DFT results

1. Sr2CuO3 [Immm], +1% uniaxial strain along [001]: PET-MAD-S 1.6 (machine-learned potential) total energy per atom referenced to zero strain 0.754 meV per atom, longitudinal stress in uniaxial tension (+) or compression (−) 1.637 GPa
2. AsTeS [C2/m, no. 12]: DFT (PBEsol) (remark: without LO-TO splitting) highest Γ-point phonon frequency 386 cm-1
3. Rb2TeO2F4 [I4/m, no. 87]: SevenNet-l3i5 (machine-learned potential) min. optical phonon freq. at Γ (imag. as negative) 59.44 cm-1
4. Sn2GeC9 [P3m1, no. 156]: rMS-RPBEl density of states N(E) averaged over approximately E_F ± 0.4 eV 0.171 states/eV per atom
5. ScTlTe2 [R3m, no. 160]: hybrid DFT (HSE06) min. optical phonon freq. at Γ (imag. as negative) 43.10 cm-1
6. BiIrZr [F-43m, no. 216]: PET-OMAD-S (machine-learned potential) modulus of rigidity (Hill average) 42.23 GPa, Young's modulus E in the Hill approximation 114.4 GPa, elastic stiffness constant C11 188.1 GPa, elastic stiffness constant C12 103.2 GPa, elastic stiffness constant C44 42.08 GPa, Poisson's ratio ν_H in the Hill approximation 0.355
7. MgSrS2O8 [R-3, no. 148]: PBEsol+D3(BJ) ΔE_f -2.3 eV/atom
8. Zn2Be3Se2Te3 [R3m, no. 160]: DFT (PBEsol) hole effective mass (harmonic mean over directions) 0.320 m_0
9. PbSnGa2Se2 [R3m, no. 160]: SCAN+rVV10 density of states N(E) averaged over approximately E_F ± 0.2 eV 0.240 states/eV per atom
10. Ga2CoFe [C2/m, no. 12]: DFT (r2SCAN) (remark: doubtful) theoretical bandgap energy 0.0 eV
11. TiYN2 [R-3m, no. 166]: hybrid DFT (HSE06) ΔE_f -1.7 eV/atom
12. ScAl2N3 [I-4m2]: DFT-LDA m_e* 0.47 m_0
13. GeSn3S7Se [P3m1, no. 156]: TPSS (remark: doubtful: it includes the strain energy of another functional's geometry) ΔE_f -0.3 eV/atom
14. Rb2SCl6 [Fm-3m, no. 225], +0.5% uniaxial strain along [111]: DFT (PBEsol) average volume per atom 26 Å3/atom
15. Ta4SiC [P2/m, no. 10]: DFT-LDA average volume per atom 15 Å3/atom
16. V10TaZr [C2/m, no. 12]: DFT (r2SCAN) ⟨d⟩ from the Ta site to its 14 NNs 2.875 angstrom